Simulation summary

cubic CsO4Cl (F-43m) (+3.6% biaxial strain in the (111) plane) was studied in RPBE, where its calculated band gap equals 4.99 eV.